First-principles data

Calculations on electrons in Hg4BeSe5 (I-4) with r2SCAN with spin–orbit coupling (remark: The undoped crystal's own electrons and holes change the coefficient by 10 μV/K or more up to 10¹⁸ per cm³ at 600 K and up to 10¹⁹ at 900 K, and the second set's often at heavier doping and lower temperature too. Those values hang on the gap, and on giving electrons and holes the same relaxation time. r2SCAN usually makes a gap too narrow. HSE06 gives these bands a gap of 0.50 eV) yield a maximum power factor per unit relaxation time (PF/τ) at room temperature of 0.51 ×10¹⁰ W/(m K² s), a maximum power factor per unit relaxation time (PF/τ) at 600 K of 1.9 ×10¹⁰ W/(m K² s) and a maximum power factor per unit relaxation time (PF/τ) at 900 K of 3.9 ×10¹⁰ W/(m K² s).
With r2SCAN with spin–orbit coupling, we obtain for n-type carriers in LiBaAlF6 (P21/c) a maximum power factor per unit relaxation time (PF/τ) at room temperature of 3.1 ×10¹⁰ W/(m K² s), a maximum power factor per unit relaxation time (PF/τ) at 600 K of 8.6 ×10¹⁰ W/(m K² s) and a maximum power factor per unit relaxation time (PF/τ) at 900 K of 15 ×10¹⁰ W/(m K² s).
With r2SCAN with spin–orbit coupling, we obtain for hole transport in C7H7LaN2O8 (P-1) (remark: The holes are so heavy that they may hop rather than move in bands, which the calculation assumes) a maximum power factor per unit relaxation time (PF/τ) at room temperature of 1.2 ×10¹⁰ W/(m K² s), a maximum power factor per unit relaxation time (PF/τ) at 600 K of 1.6 ×10¹⁰ W/(m K² s) and a maximum power factor per unit relaxation time (PF/τ) at 900 K of 2.4 ×10¹⁰ W/(m K² s).
Calculations on electrons in CaTa2O6 (C2/m) with r2SCAN with spin–orbit coupling yield a maximum power factor per unit relaxation time (PF/τ) at room temperature of 16 ×10¹⁰ W/(m K² s), a maximum power factor per unit relaxation time (PF/τ) at 600 K of 37 ×10¹⁰ W/(m K² s) and a maximum power factor per unit relaxation time (PF/τ) at 900 K of 43 ×10¹⁰ W/(m K² s).